First-principles data

Pt$_2$B [No. 194], Ag substituting for Pt ($\mathrm{Ag_{Pt}}$), 1-in-16 replacement
functional: vdW-DF-cx
remark: doubtful: it includes the strain energy of another functional's geometry
substitution energy: 0.6 eV

Rh$_4$Ni [No. 12]
functional: r2SCAN meta-GGA
remark: doubtful
volume: 13 Å³ per atom

(11$\bar{2}$0)-oriented HfZrN$_2$ surface [No. 187], 6.3 Å thin film
functional: optB88-vdW
remark: doubtful: it includes the strain energy of another functional's geometry
surface energy: 2.7 J/m²

SrCaAg$_4$Al$_4$ [No. 74]
functional: BEEF-vdW
density of states within about 0.4 eV of the Fermi level: 0.510 states/eV per atom

MgYAu$_2$ [No. 123], neutral Y vacancy defect ($\mathrm{Vac_{Y}}$), 32-atom supercell, referenced to the pure elements
functional: WC
remark: doubtful: it includes the strain energy of another functional's geometry
defect formation energy: 2.5 eV

MgTe$_2$ (magnesium ditelluride) [No. 58]
functional: HISS+SOC
theoretical band gap: 1.8 eV

Bi$_2$O$_2$S (bismuth oxysulphide) [No. 58], (001) surface, 9.5 Å thin film
functional: MS2
ionization potential: 4.8 eV

Hf6PdAs2 [P31m], Y substituting for Hf (4-fold site), 1 in 18
functional: HSE06 hybrid DFT
substitution energy: 0.5 eV

Ru$_2$PdNi$_3$GeSi$_2$ [No. 38]
functional: r2SCAN meta-GGA
density of states within about 0.4 eV of the Fermi level: 0.557 states/eV per atom
energy of mixing from Pd3Ni3GeSi2 and Ru3Ni3GeSi2 in the P-62m structure: 23.63 meV/atom

MgRh$_3$B [No. 5], Cd substituting for Mg ($\mathrm{Cd_{Mg}}$), 1-in-6 replacement
functional: r2SCAN meta-GGA
substitution energy: 0.9 eV

Ga4AlBN4Bi2 [Cm]
functional: r2SCAN+SOC
energy of formation: 0.0 eV per atom

PdNiPtSi$_2$ [No. 26]
functional: r2SCAN meta-GGA
volume: 13 Å³ per atom

InCrS$_3$ [No. 36], 2D sheet, number of layers: 1
functional: rVV10
cleavage energy: 0.4 J/m²

(11$\bar{2}$0)-oriented SrAl$_2$H$_2$ surface [No. 164], 9.0 Å thin film
functional: GGA-PBEsol
density of states within about 0.2 eV of the Fermi level: 0.386 states/eV per atom

TiGa$_6$ [No. 194], neutral Ga antisite on the Ti site ($\mathrm{Ga_{Ti}}$), 28 atoms/cell
functional: HISS
density of states within about 0.4 eV of the Fermi level: 0.279 states/eV per atom

(110)-oriented PtPd$_5$Ag$_4$ surface [No. 123], 5.9 Å thin film
functional: GGA-PBEsol
surface energy: 1.6 J/m²